When intermetallic Ta₃Mo₁₃ (Amm2) is calculated with r²SCAN, the single-crystal elastic constant C44 is 96.7 GPa, the single-crystal elastic constant C55 is 157 GPa and the single-crystal elastic constant C66 is 95.3 GPa.
We ran r²SCAN on Ti₃PS₃ (I4₁32) and found that its Ti-3d N(EF) per eV per Ti atom is 0.58, its P-3p N(EF) per eV per P atom is 0.027 and its S-3p N(EF) per eV per S atom is 0.081.
We ran r2SCAN+U on lithium copper manganese chloride (LiCuMnCl₄) (Imma) and found that its volume is 19.9 Å³/atom.
When mercury tin selenide (Hg₂SnSe₄) (I4̄) is calculated with r2SCAN+rVV10, the formation enthalpy is -0.32 eV per atom.